| Crystal | Symmetry | System | experiment | Theory | Remark | Result |
|---|---|---|---|---|---|---|
| orthorhombic ScInTe3 | Cmc2_1 | - | - | rev-vdW-DF2 | - | ΔE_f -0.73 eV atom⁻¹ |
| monoclinic Cu2SiSeS2 | Cc | - | - | SOGGA | - | theoretical band gap E_g 0.88 eV |
| tetragonal Pt2VNiGe2 | P-4m2 | - | - | r2SCAN | - | theoretical band gap E_g 0.00 eV |
| Cu2CdSnS2Se2 | Amm2 | - | - | HSE06 | - | ΔE_f -0.51 eV atom⁻¹ |
| rhombohedral TaMo2C2 | R-3m | - | - | r2SCAN+rVV10 | - | theoretical band gap E_g 0.00 eV |
| rhombohedral Bi4SSe3Te2 | R3m | - | - | HSE06+D3(BJ) | - | theoretical direct gap E_g,dir 1.086 eV |
| rhombohedral sulphur | R-3 | under 1 GPa | S (Fddd) at ambient pressure: band gap = 2.65 eV (direct) | evGW0@r2SCAN | - | theoretical band gap E_g 3.89 eV |
| α-nitrogen | Pa-3 | shear strain of +2.25% between the [001] and [110] directions | - | r2SCAN+D3(BJ) | - | effective mass of electrons 1.74 m_0 |
| orthorhombic Nb2SnVS8 | Pmm2 | - | - | r2SCAN+D3(BJ) | doubtful | spin polarisation in the vicinity of the Fermi level -12.30 % |
| triclinic C2Cl16Si6 | P-1 | under 1.5 GPa | - | GAM | doubtful | effective mass of electrons 1.20 m_0 |
| trigonal Sc2In3AlN6 | P3m1 | (0001)-plane biaxial strain: +3.6% | - | HSE06 | - | unit-cell parameter a 3.301 Å; c 15.34 Å; mass per unit volume 6.259 g cm⁻³; avg. NN distance r_NN 2.273 Å; shortest bond length from Al to its first coordination sphere 2.194 Å; longest Al bond length in the first coordination shell 2.196 Å |
| ZrSn2S4Se2 | C2/m | -1.5% biaxial strain in the (001) plane | - | rev-vdW-DF2 | doubtful: the gap is so narrow that the bands may be inverted | hole effective mass (harmonic mean over directions) 0.296 m_0 |
| tetragonal KInSe2 | I-42d | - | - | vdW-DF3-opt1 | doubtful: it relaxed to a cell whose proportions differ from the given one's by over 8% | effective mass of electrons 0.24 m_0 |
| hexagonal ditungsten trinitride | - | under 4.5 GPa | - | HSE03 | - | theoretical band gap E_g 0.00 eV |
| monoclinic Cd2Ge2PAs3 | C2 | - | - | r2SCAN | - | mass per unit volume 5.289 g cm⁻³; avg. NN distance r_NN 2.451 Å; unit-cell parameter a 8.386 Å; b-axis length 11.17 Å; c 8.387 Å; ∠(a, c) of the conventional cell 90.40 degrees |
| Ru4AuGa5 | P4/mmm | - | - | PET-MAD-S 1.6 (machine-learned potential) | - | volume per atom 14.0 A^3/atom |
| trigonal BaTiSe3 (barium titanium selenide) | P3m1 | - | - | PBEsol | - | volume per atom 26.1 A^3/atom |
| MgTaOs2 | P4/mmm | - | - | HISS+SOC | - | volume per atom 15.3 A^3/atom |
| triclinic NbVPt14 | P-1 | - | - | PBEsol | - | lowest optical-branch frequency at the BZ center (negative for an imaginary mode) 77.68 cm-1 |
| hexagonal RuI3 (ruthenium(III) iodide) | P6_3/mcm | shear strain of +3% between the [0001] and [1-100] directions | - | rev-vdW-DF2 | - | electronic density of states near the Fermi level (within about 0.2 eV) 0.957 states/eV per atom; strain-induced change in total energy 0.483 meV per atom; shearing stress 0.173 GPa |
| triclinic C28H24N2O4S4 | P-1 | under 2 GPa | - | optB88-vdW | - | theoretical band gap E_g 0.88 eV |
| monoclinic MnIr2 | C2/m | - | - | r2SCAN | not the ground state; doubtful | bulk modulus B 358 GPa |
| monoclinic C4H10 | P2_1/c | under 2 GPa | - | HSE06+D3 | doubtful | effective mass of electrons 1.71 m_0 |
| tetragonal LaCuSe | P4/nmm | - | - | HSE06 | - | electronic density of states near the Fermi level (within about 0.2 eV) 0.087 states/eV per atom |